Task: estimate the r2SCAN+rVV10 result for a (110) slab of TmNb2Al4 (I4/mmm).
Answer: surface formation energy 2.0 J/m²

Q: What does r²SCAN give for a (310) slab of wurtzite-derived zinc antimony nitride?
A: The surface formation energy is 1.6 J/m².

Q: What does r²SCAN give for a (010) slab of CaAsP2 (P-1)?
A: The surface formation energy is 0.4 J/m².

Q: What does r²SCAN give for a (20-1) slab of Gd2PdGe2 (C2/m)?
A: The surface formation energy is 1.0 J/m².

Task: estimate the r²SCAN result for a (130) slab of CsNd2CuSe4 (Cmcm).
Answer: surface formation energy 0.4 J/m²

Task: estimate the r2SCAN+U result for a (0001) slab of BaSrFe4O8 (P-31m).
Answer: surface formation energy 0.9 J/m²

Task: estimate the r²SCAN result for a (30-31) slab of ScAgSn (P-62m).
Answer: surface formation energy 1.2 J/m²

Task: estimate the r²SCAN result for a (021) slab of NiZr24W7N48 (Cm) (no spin).
Answer: surface formation energy 1.0 J/m²

Task: estimate the r²SCAN result for a (100) slab of Ag2CdSiS4 (Pc).
Answer: surface formation energy 0.4 J/m²

Task: estimate the r²SCAN result for a (101) slab of TaGa (P4/mmm).
Answer: surface formation energy 1.6 J/m²

Task: estimate the r²SCAN result for a (211) slab of Ta2WSn (P4_2/mmc).
Answer: surface formation energy 2.3 J/m²

Q: What does r²SCAN give for a (023) slab of pseudobrookite-type trititanium pentaoxide?
A: The surface formation energy is 0.9 J/m².

Task: estimate the r²SCAN result for the (11-21) surface of HfZr (P-6m2).
Answer: surface formation energy 2.0 J/m²

Task: estimate the r²SCAN result for a (101) slab of Hf3As (C2/c).
Answer: surface formation energy 1.9 J/m²

Task: estimate the r²SCAN result for a (201) slab of tantalum heminitride (Ta2N) (P4_2/mnm).
Answer: surface formation energy 2.6 J/m²

Task: estimate the GGA-PBEsol result for a (100) slab of B1 hafnium(III) nitride.
Answer: surface formation energy 1.7 J/m²

Task: estimate the r²SCAN result for a (301) slab of Ag2HgSiO4 (I-4).
Answer: surface formation energy 0.5 J/m²

Task: estimate the r²SCAN result for a (100) slab of LiSr8 (I4/mmm).
Answer: surface formation energy 0.4 J/m²

Task: estimate the r²SCAN result for a (230) slab of γ-lithium tetrathiophosphate.
Answer: surface formation energy 0.3 J/m²

Q: What does r2SCAN+rVV10 give for a (10-6) slab of Cs2AsTe3 (P2_1/c)?
A: The surface formation energy is 0.3 J/m².

Q: What does r²SCAN give for a (100) slab of Pd7Au (Fm-3m)?
A: The surface formation energy is 1.7 J/m².

Q: What does r²SCAN give for a (021) slab of Na3Au2Sn (Fmm2)?
A: The surface formation energy is 0.4 J/m².

Q: What does GGA-PBEsol give for a (110) slab of Pd7Te (Fm-3m)?
A: The surface formation energy is 1.5 J/m².

Q: What does r2SCAN+rVV10 give for a (10-17) slab of Mg3WO6 (R3)?
A: The surface formation energy is 1.4 J/m².

Q: What does r²SCAN give for a (012) slab of Ir3Si2 (Pnma) (remark: perhaps lowered by a distortion)?
A: The surface formation energy is 1.8 J/m².

Q: What does r²SCAN give for the (100) surface of Zn8MnTa15N32 (P1)?
A: The surface formation energy is 1.4 J/m².

In experiments on Zr (α (hcp), P63/mmc), the mean surface energy is 1.9 J/m².
Q: What does r2SCAN+rVV10 give for a (20-23) slab of hcp zirconium?
A: The surface formation energy is 2.0 J/m².

Task: estimate the r²SCAN result for a (210) slab of PbPtS (P2_13).
Answer: surface formation energy 0.6 J/m²

Task: estimate the r²SCAN result for a (110) slab of PbCu16Cd7Si8S32 (Cm).
Answer: surface formation energy 0.3 J/m²

Task: estimate the r²SCAN result for a (211) slab of Sc2PdGe (Fm-3m).
Answer: surface formation energy 1.3 J/m²

Task: estimate the r²SCAN result for the (110) surface of Cu2HgGeTeSe3 (Cm).
Answer: surface formation energy 0.4 J/m²

Q: What does r²SCAN give for a (10-11) slab of RbCd4As3 (R-3m)?
A: The surface formation energy is 0.4 J/m².